DFT results

| formula | space group | method | result | expt. |
|---|---|---|---|---|
| Sc3Se2S2 | C2/m, monoclinic | r2SCAN meta-GGA | absolute ratio of negative- to positive-Grüneisen mode contributions to thermal expansion at 300 K, calculated with r²SCAN 0.00 %; r2SCAN full-QHA average linear CTE at 300 K 12.4 ×10⁻⁶ K⁻¹ | - |
| Pt2HfO6 | P-31m | r2SCAN meta-GGA | absolute ratio of negative- to positive-Grüneisen mode contributions to thermal expansion at 300 K, calculated with r²SCAN 2 %; r2SCAN full-QHA average linear CTE at 300 K 3.9 ×10⁻⁶ K⁻¹ | - |
| terbium niobate (TbNbO4) | P2/c, monoclinic | r2SCAN meta-GGA | absolute ratio of negative- to positive-Grüneisen mode contributions to thermal expansion at 300 K, calculated with r²SCAN 0.00 %; r2SCAN full-QHA average linear CTE at 300 K 7.4 ×10⁻⁶ K⁻¹; maximum coefficient of linear thermal expansion in any direction at 300 K (r2SCAN) 12.1 ×10⁻⁶ K⁻¹; minimum eigenvalue of the thermal expansion tensor at T = 300 K calculated with r2SCAN 0.3 ×10⁻⁶ K⁻¹; thermal expansion coefficient along the axis of lowest expansion at 300 K calculated with r2SCAN 0.3 ×10⁻⁶ K⁻¹; r2SCAN thermal expansion anisotropy α_max − α_min over the three axes at 300 K 11.9 ×10⁻⁶ K⁻¹ | - |
| Cu2Ag6Zn3Si2 | Pmma, orthorhombic | r2SCAN meta-GGA | absolute ratio of negative- to positive-Grüneisen mode contributions to thermal expansion at 300 K, calculated with r²SCAN 0.00 %; r2SCAN full-QHA average linear CTE at 300 K 23.9 ×10⁻⁶ K⁻¹; absolute deviation of the average CLTE at 300 K from 21 × 10⁻⁶/K, calculated with r²SCAN 0.8 ×10⁻⁶ K⁻¹ | - |
| Tb4PtGa12 | Im-3m | r2SCAN meta-GGA | absolute ratio of negative- to positive-Grüneisen mode contributions to thermal expansion at 300 K, calculated with r²SCAN 0.00 %; r2SCAN full-QHA average linear CTE at 300 K 16.2 ×10⁻⁶ K⁻¹; isochoric thermal pressure coefficient with all vibrational modes fully excited (r2SCAN) 4.02 MPa/K | - |
| ScSbO4 | I4_1md, tetragonal | r2SCAN meta-GGA | absolute ratio of negative- to positive-Grüneisen mode contributions to thermal expansion at 300 K, calculated with r²SCAN 15 %; r2SCAN full-QHA average linear CTE at 300 K 3.8 ×10⁻⁶ K⁻¹ | - |
| lithium phosphide (Li3P) | Fm-3m, cubic | r2SCAN+rVV10 | absolute ratio of negative- to positive-Grüneisen mode contributions to thermal expansion at 300 K, calculated with r²SCAN 0.00 %; product of the modulus of elasticity E and the squared mean coefficient of linear thermal expansion at 300 K from r2SCAN with van der Waals corrections 126.7 J/(m³ K²) | - |
| Y3RuO6 | R-3, rhombohedral | r2SCAN meta-GGA | absolute ratio of negative- to positive-Grüneisen mode contributions to thermal expansion at 300 K, calculated with r²SCAN 0.00 %; r2SCAN full-QHA average linear CTE at 300 K 9.1 ×10⁻⁶ K⁻¹ | - |
| aluminum antimonate (AlSbO4) | P2/c, monoclinic | r2SCAN meta-GGA | absolute ratio of negative- to positive-Grüneisen mode contributions to thermal expansion at 300 K, calculated with r²SCAN 0.00 %; r2SCAN full-QHA average linear CTE at 300 K 4.9 ×10⁻⁶ K⁻¹ | - |
| CuNb3O8 | P21/c | r2SCAN meta-GGA | absolute ratio of negative- to positive-Grüneisen mode contributions to thermal expansion at 300 K, calculated with r²SCAN 1 %; r2SCAN full-QHA average linear CTE at 300 K 10.4 ×10⁻⁶ K⁻¹ | - |
| MgAs2O6 | P-31m, trigonal | r2SCAN meta-GGA | absolute ratio of negative- to positive-Grüneisen mode contributions to thermal expansion at 300 K, calculated with r²SCAN 0.00 %; r2SCAN full-QHA average linear CTE at 300 K 8.6 ×10⁻⁶ K⁻¹ | - |
| diamond cubic Si | Fd-3m | r2SCAN meta-GGA | absolute ratio of negative- to positive-Grüneisen mode contributions to thermal expansion at 300 K, calculated with r²SCAN 28 %; r2SCAN full-QHA average linear CTE at 300 K 2.9 ×10⁻⁶ K⁻¹; maximum coefficient of linear thermal expansion in any direction at 300 K (r2SCAN) 2.9 ×10⁻⁶ K⁻¹; minimum eigenvalue of the thermal expansion tensor at T = 300 K calculated with r2SCAN 2.9 ×10⁻⁶ K⁻¹; r2SCAN thermal expansion anisotropy α_max − α_min over the three axes at 300 K 0.0 ×10⁻⁶ K⁻¹ | linear thermal expansion coefficient = 2.5 10⁻⁶/K (diamond, 300 K) |
| BeGaBO4 | I-4, tetragonal | r2SCAN meta-GGA | absolute ratio of negative- to positive-Grüneisen mode contributions to thermal expansion at 300 K, calculated with r²SCAN 3 %; r2SCAN full-QHA average linear CTE at 300 K 3.8 ×10⁻⁶ K⁻¹ | - |
| CaZrO2 | P6_3/mmc, hexagonal | r2SCAN meta-GGA | absolute ratio of negative- to positive-Grüneisen mode contributions to thermal expansion at 300 K, calculated with r²SCAN 0.00 %; r2SCAN full-QHA average linear CTE at 300 K 8.9 ×10⁻⁶ K⁻¹ | - |
| Ca2In2O5 | Pnma | r2SCAN meta-GGA | absolute ratio of negative- to positive-Grüneisen mode contributions to thermal expansion at 300 K, calculated with r²SCAN 1 %; r2SCAN full-QHA average linear CTE at 300 K 8.7 ×10⁻⁶ K⁻¹ | - |
| magnesium hafnate (MgHfO3) | R3c, rhombohedral | r2SCAN meta-GGA | absolute ratio of negative- to positive-Grüneisen mode contributions to thermal expansion at 300 K, calculated with r²SCAN 0.00 %; r2SCAN full-QHA average linear CTE at 300 K 7.5 ×10⁻⁶ K⁻¹ | - |